Computed values

compound & system & functional & remark & distance from the projectile to its nearest atom (at 18.9 fs) [Å] & distance from the projectile to its nearest atom (at 24.3 fs) [Å] & distance from the projectile to its nearest atom (at 56.8 fs) [Å] & distance from the projectile to its nearest atom (at 87.4 fs) [Å] & distance from the projectile to its nearest atom (at 102.3 fs) [Å] & distance from the projectile to its nearest atom (at 111.4 fs) [Å] \\
\hline
clean (100) surface of tungsten & one impact of a neutral 8 eV He atom, target at 0 K, bombarded at normal incidence, line of incidence 1.45 Å from W in the surface plane and 1.35 Å from W 1.5 Å beneath it, depth zero at the highest host atom, negative on the vacuum side & r2SCAN molecular dynamics & one trajectory, not a mean & 1.67 & 1.65 & 1.80 & 2.06 & 2.67 & 3.61 \\